{"formula": "monoclinic LiTlHPO3", "sg": "#5", "case": "sulfur incorporated on the oxygen sublattice (SO), Wyckoff position 4c at (0.15, 0.56, 0.59)", "xc": "r2SCAN+rVV10 with HSE06 band edges", "remark": "further charges may be stable", "ZPL of the conduction-band-to-defect transition (initial charge state +1) [eV]": 3.92, "lattice relaxation energy for electron capture by the +1 charge state [eV]": 1.01, "mean phonon energy of the q → q − 1 electron-capture transition with q = +1 [meV]": 48, "classical energy barrier to non-radiative electron capture by the defect in charge state +1 [eV]": 2.08, "free-to-bound emission peak (radiative electron capture, initial q = +1) [eV]": 2.90, "free-to-bound emission linewidth at room temperature (electron capture in charge state +1) [eV]": 0.61}
{"formula": "rutile SnO2", "sg": "#136", "case": "gold incorporated on the tin sublattice (AuSn)", "xc": "HSE06", "remark": "further charges may be stable", "zero-phonon line (ZPL) for hole capture at q = 0 [eV]": 1.82, "structural relaxation energy after a defect of charge 0 captures a hole [eV]": 1.13, "avg. phonon energy (h⁺ capture at q = 0) [meV]": 62, "HR factor S, lower limit (h⁺ capture, charge state 0)": 18.3, "classical barrier for nonradiative hole capture in charge state 0 [eV]": 0.11, "PL band maximum ħω_max for radiative capture of a VBM hole in charge state 0 [eV]": 0.69}